First-principles data

[r²SCAN+rVV10] β-Si3N4(0001) with 6.0 NH2 and 6.0 NH per nm², band of the bend of NH bonded to two Si (mixed with the antisymmetric Si-N stretch of NH bonded to two Si; the 2nd highest in wavenumber of 3 such; one mode per cell) at the reacting site after the step N-H* + HfBr4 → N-HfBr3* + HBr, 1.5 nm² cell (remark: not checked against measurements; the product may have lower forms): infrared band strength per cell for out-of-plane polarisation = 12 km/mol
[DFT (r2SCAN)] GaN with dual cation substitution by Zn (12.5%) and W (4.17%) in the layered-hexagonal (h-BN-type) phase, layers held planar, stress-free, one quasi-random Ga40Zn6W2N48 cell (remark: not checked against measurements): cell parameter a = 3.318 angstrom, c lattice parameter = 4.766 angstrom
[DFT (PBEsol)] a 2-atom Zn cluster on monolayer 1T-SnS2, lowest form found, unreacted with the surface (remark: the same calculation in r2SCAN+rVV10 missed its lab check): formation energy per atom with respect to bulk metal = 0.78 eV, average binding energy per atom of the supported cluster, free-atom reference (positive = bound) = 0.80 eV
[r²SCAN with semicore states] amorphous In-Ga mixed oxide with a molar In-to-Ga ratio of 1:1, O atom (bonded to 2 In and 1 Ga at 1.83 to 2.12 Å), defect-free, quenched sample 6 (remark: such values missed their lab check; a learned potential made the glass): oxygen-17 quadrupolar coupling C_Q = -2.18 MHz
[r²SCAN+rVV10] otherwise clean Si(001)-(2×1) with rebonded SB step edges, reaction BH2* → BH* + H* (decomposition of an adsorbed fragment; the group's H moves to a surface Si atom that is three or more bonds from its site, and its B atom bonds to a surface Si atom that is two bonds from its site) at two neighbouring rebonded atoms at a step's foot (Si-BH2 and Si-H), 4.73 nm² cell (remark: a bare dimer is flat rather than buckled in some state; its electronic state is in doubt; the steps were kept buckled, though a level form with spins is lower in some methods; the surface rearranged as it relaxed): ZPE contribution to the activation energy = -0.12 eV, ΔZPE of reaction = 0.01 eV
[optB88-vdW//rev-vdW-DF2] SiH₃Cl* on CsCl-structured RuSi(110), Ru/Si-terminated, precovered with 13.4 O nm⁻², 0.97 nm² cell (remark: the same calculation in rev-vdW-DF2 missed its lab check on clean surfaces; the surface itself rearranges; the layer rearranges into a lower form than its reference; it may split as it lands; the layer has a lower arrangement that the search missed; may include a further rebuilding of the surface): adsorption energy ΔE_ads (exothermic negative) = -0.43 eV
[r²SCAN+rVV10//rev-vdW-DF2] CH₂C(C)CH(ads) on RuAl(110) with Al/Ru termination (remark: the same calculation in rev-vdW-DF2 missed its lab check; the slab's lower magnetic state isn't used): E_form using CH₄ gas and H₂ gas as references = 4.94 eV
[DFT (r2SCAN)] interstitial O at the Σ3 (112)[1-10] symmetric tilt grain boundary in L12 Al3Sc, one solute atom per 1.64 nm² (remark: not checked against measurements; the host has moments that may be an artifact; the cut leaves faces that lie above the crystal's plain ones): free-surface minus interface segregation energy per solute atom (Rice-Wang, negative = embrittling), with the most stable site on either fracture surface = -1.25 eV, W_sep(segregated) − W_sep(clean), solute at the lowest-energy site on either fracture surface = -0.12 J/m^2, energy to transfer the solute from an interstitial site in bulk Al₃Sc to its most stable site on either fracture surface = -2.46 eV
[TASK on r²SCAN geometries] GaAlAs2 (P-4m2) with Si on 12.5% of the Al sites (1.4×10²¹ cm⁻³), ordered alloy, periodic array of neutral dopants, at the undoped r2SCAN lattice, no spin-orbit coupling (remark: not checked against measurements): height of the Fermi level above the conduction band bottom for rigid-band doping of the pure crystal to the same free-electron density = 0.586 eV, D(E_F) for rigid bands of the pure host at matched electron density = 6.9e+21 per eV per cm³
[G0W0@ωB97X-D3(BJ)//ωB97X-D3(BJ)] gaseous NFBr2, name: dibromofluoroamine: vertical ionization energy from occupied level 7 (counted from the HOMO, degenerate levels as one) = 17.2 eV, vertical ionization energy from occupied level 8 (counted from the HOMO, degenerate levels as one) = 17.6 eV, vertical ionization energy from occupied level 9 (counted from the HOMO, degenerate levels as one) = 18.1 eV
[harmonic transition-state theory on RPBE//rev-vdW-DF2] the reaction RhF6* + B* → RhF5* + BF* on Rh(111) precovered with 23.8 B per nm², 1.01 nm² cell (remark: the surface itself rearranges; the layer rearranges into a lower form than its reference; an adsorbed state may be short-lived; the layer has a lower arrangement that the search missed; the barrier may be too high, as the path starts above the reactants' lowest state; only an estimate, as no saddle converged; may be too fast, as any rise to the separated fragments isn't counted; further bonds break past the saddle): log10 of the forward rate constant in site⁻¹ s⁻¹ at 200 °C and unit coverages = -8.9, log10 of the forward rate constant in site⁻¹ s⁻¹ at 300 °C and unit coverages = -5.0, log10 of the forward rate constant in site⁻¹ s⁻¹ at 400 °C and unit coverages = -2.3
[r²SCAN molecular dynamics] (0001) face of α-quartz SiO₂, 9.7 geminal silanols per nm², modified by replacing OH with Cl (6.3 per nm²), recoil ejection of SiCl2 from the surface, kick along the outward normal to the group SiCl2 as a whole, which has 2 Si-O bonds to the surface and whose Si lies 3.86 Å below the highest atom, 1.44 nm² cell at 0 K (remark: not checked against measurements; a weaker kick already tears the group apart; the threshold for a recoil of one of its atoms alone could be quite different): threshold recoil energy at which the Si leaves as SiO(ClH) = 27.2 eV